Computed values

GGA-PBEsol gives BiNiSr2O6 in I4/mmm, #139 a volume of 12.7 A^3/atom.